| Compound | Symmetry | Case | Theory | Remark | Result |
|---|---|---|---|---|---|
| polar orthorhombic (Pca21) HfO2 with Y on 6.25% of the cation sites and Nb on 6.25% of the cation sites | - | stress-free, one quasi-random Hf28Y2Nb2O64 cell, uniform polarization reversal with the polar and spacer layers swapping roles | GGA-PBEsol | not checked against measurements; another path to the same state is lower | energy barrier for polarization reversal 79.5 meV per formula unit |
| gaseous GeMeI2 | - | name: diiodo(methyl)germanium | ωB97M-V//ωB97X-D3(BJ) | not checked against measurements | first vertical ionization energy 8.06 eV; IE_ad 7.23 eV; AEA 3.13 eV |
| gas-phase reaction Ta(O)Et3 → Ta(O)Et2 + Et | - | - | a collision-limit estimate on ωB97M(2)//PBE0-D3(BJ) | not checked against measurements | log10(k∞,max/s⁻¹) at 200 °C -15.3; log10(k∞,max/s⁻¹) at 300 °C -9.3; log10(k∞,max/s⁻¹) at 400 °C -5.0 |
| NiCp adsorbed on Si-terminated NiSi2(111) | - | - | optB88-vdW//rev-vdW-DF2 | the same calculation in rev-vdW-DF2 missed its lab check | E_form (ref. Ni(s), CH4(g), H2(g)) 4.64 eV |
| benzotriazole adsorbed on bare cubic TaN(100), distorted | - | molecular adsorption, coverage 0.65 nm⁻² | rev-vdW-DF2 | the thin slab distorts; the surface is metastable, as it has a lower form | min. d(N–Ta), adsorbate N to surface Ta 2.13 Å |
| alpha-quartz SiO2 | No. 154 | aluminum on the silicon site, charge state -1 | r²SCAN | such values missed their lab check | initial-state O 1s core-level shift (CLS) in binding energy vs. pristine bulk, mean over 4 atoms 1.7 Å from the defect centre -2.21 eV; initial-state O 1s core-level shift (CLS) in binding energy vs. pristine bulk, mean over 3 atoms 3.5 Å from the defect centre -0.92 eV; initial-state O 1s core-level binding-energy shift relative to the perfect crystal (single atom 3.6 Å from the defect center, lower value of the 2 inequivalent sites at that distance) -0.91 eV; mean O 1s BE shift vs. defect-free bulk in the initial-state approximation (2 atoms 3.6 Å from the defect centre, higher-valued of 2 groups at this distance) -0.72 eV; initial-state O 1s BE shift vs. pristine bulk (one atom, 4.0 Å from defect center) -0.90 eV |
| glassy InGaZnO4 | - | O atom (of a hydroxyl; neighbours In at 2.09 Å (which has 5 O), Zn at 2.09 Å (4 O), In at 2.27 Å (6 O); H at 1.001 Å; 1.0 Å from the defect) at interstitial H (charge +1; as a hydroxyl; nearest metals In at 2.4 Å, In at 2.7 Å, Zn at 2.8 Å, Ga at 2.8 Å and In at 2.9 Å) | HSE06 ΔSCF on r2SCAN geometries | a learned potential made the glass; without the cell's charged background, about 0.2 eV higher per unit of positive charge | O 1s chemical shift in binding energy, referenced to the average of all O sites in the defect-free film 1.45 eV |
| dual cation-doped m-HfO2 (P21/c) with La on 3.12% and Sc on 3.12% of cation sites and charge-compensating vacancies on 1.56% of O sites | - | unstressed, disorder represented by a single Hf30LaScO63 quasirandom cell | GGA-PBEsol | not checked against measurements | minimum pseudocubic lattice parameter 5.109 Å; median of the three pseudocubic lattice parameters 5.190 Å; largest pseudocubic lattice parameter 5.281 Å |